Calculated properties

* wet-etch step in which HBr in water breaks the Ga-P bond of the GaP cluster model Ga(OH)2(H2O)-PH2, 3 further explicit waters, etchant at 1 mol/L, its parts already together, a path on which the metal first binds the new group: ωB97M-V/C-PCM//B3LYP-D4 (remark: this method missed its lab check; includes the metal's uptake of water; the metal may hold too few waters) Gibbs energy of the reactant complex relative to the separated reactants (25 °C) -36.4 kJ/mol, Gibbs energy of the first transition state relative to the separated reactants (Ga-Br forms, 25 °C) -26.2 kJ/mol, Gibbs energy of the first intermediate relative to the separated reactants (with the bond whole and a new group other than water on the metal, 25 °C) -60.2 kJ/mol, Gibbs energy of the second transition state relative to the separated reactants (3 H transfers, 25 °C) 12.1 kJ/mol, Gibbs energy of the second intermediate relative to the separated reactants (with the bond whole and a new group other than water on the metal, 25 °C) -38.5 kJ/mol, Gibbs energy of the product complex relative to the separated reactants (25 °C) -55.8 kJ/mol
* CH2CH(CH2)O on Ir(211): rev-vdW-DF2 (remark: this method missed its lab check) formation energy (against CH4(g), H2O(g) and H2(g)) 2.05 eV
* slab model of the orthorhombic Pca21 Hf0.5Zr0.5O2 (010) surface (free-standing, 6 cation layers), polar axis c, Hf and Zr in alternate planes, with 4 H2O taken up on each face per 27 Å² cell: HSE06 on r²SCAN+rVV10 geometries (remark: not checked against measurements; some molecules are loosely bound and turn easily; sensitive to the arrangement of H; the k-mesh can miss a band edge) ionisation energy (mean of both faces) 8.62 eV, electron affinity (mean of both faces) 2.88 eV, calculated band gap (counting any surface states) 5.73 eV
* clean Cu(100), ordered monolayer of the alkyne C6H10 (R-C≡CH → RCC* + ½ H2, R = butyl), 3.94 molecules per nm², 1 per cell: rev-vdW-DF2 (remark: not checked against measurements) reaction energy per molecule (from the uncoated surface and the gas, negative if favourable) -1.33 eV, reaction energy per area (from the uncoated surface and the gas, negative if favourable) -5.3 eV/nm², work function of the uncoated surface 4.84 eV
* gaseous N,N'-dimethyl-2,4-pentanediimine (enamine) (Hnacnac), C atom (bonded to N and 2 C; C-N 1.34 Å, C-C 1.38 to 1.50 Å), isolated molecule: HSE06 ΔSCF on r²SCAN+rVV10 geometries core-level C 1s binding energy (from the vacuum level, calibrated to one measured line) 291.17 eV, core-level C 1s binding-energy shift (relative to C bonded to 4 H in gaseous CH4) 0.33 eV
* amorphous Si3N4 with 4.3 NH2 and 4.3 NH per 100 Å² of surface, reaction N-H* + CoCp2 → N-Co(C5H5)* + CpH (CoCp2 = bis(cyclopentadienyl)cobalt), 1.16 nm² cell: r²SCAN+rVV10 (remark: not checked against measurements; its edge-sharing tetrahedra may be unusually reactive; one patch of a glass that a learned potential made; the slab has a lower form) reaction energy (from the separated reactants to the adsorbed products) -0.21 eV, reaction energy (from the separated reactants to the separated products, with the surface annealed) 1.08 eV
* transition state (TS) of WF6(g) + cyclo[OSiH2OSiH2OSiH2OSiH2](g) → W(OSiH2OSiH2OSiH2OSiH2F)F5(g), singlet path; second reactant: a molecular model of a siloxane ring of four Si; surface modeled: silica: ωB97X-D3(BJ) W-F distance (breaking bond) 2.11 Å, W-F Mayer bond order (breaking bond) 0.46, Si-O distance (breaking bond) 1.90 Å, Si-O Mayer bond order (breaking bond) 0.57, W-O distance (forming bond) 2.03 Å, W-O Mayer bond order (forming bond) 0.68
* first intermediate in the aqueous cleavage of the Hf-O bond of Hf(OH)3-OTi(OH)3 (a cluster model of doped or mixed HfO2) by HF with H3O⁺, 3 further explicit waters, etchant at 1 mol/L, its parts already together, a path on which the metal first binds the new group; at this point: with the bond whole and a new group other than water on the metal: ωB97M-V/SMD//B3LYP-D4 Hf-O Wiberg bond order (bond to the leaving group) 0.73, intrinsic atomic orbital charge on the central Hf 1.77 e, intrinsic atomic orbital charge on the leaving O -0.74 e, Hf-F Wiberg bond order (new bond) 0.70
* single Na atom adsorbed on a suspended 2H-MoS2 monolayer: hybrid DFT (HSE06) most stable charge with Fermi level in mid gap 1 e, highest stable charge 1 e, lowest stable charge 0.00 e
* wurtzite-type AlN with calcium substituted on 8.33% and titanium on 8.33% of the cation sites, (0001) film at -2% biaxial strain, one quasi-random Al40Ca4Ti4N48 cell: r²SCAN+rVV10 (remark: not checked against measurements) lattice constant a 3.116 Å, lattice constant c 5.096 Å
* cubic Y2O3 in Ia-3, Na on Y's site, on the 8a site with 6 O neighbours at a mean 2.28 Å, with the pure elements as reservoirs: r²SCAN with HSE06 band edges (remark: not checked against measurements) formation energy with Fermi level in mid gap 6.46 eV, most stable charge with Fermi level in mid gap -2 e
* Ni2La2I in P-6m2, r2SCAN structure: DFT (r2SCAN) (remark: without dispersion, so weakly bound layers or chains may lie too far apart) ballistic conductance per area (across the (0001) plane) 0.159 ×10¹⁵ S/m², ballistic conductance per area (across the (10-10) plane) 0.392 ×10¹⁵ S/m², ballistic conductance per area (across the (11-20) plane) 0.384 ×10¹⁵ S/m², ballistic conductance per area (across the (10-11) plane) 0.376 ×10¹⁵ S/m²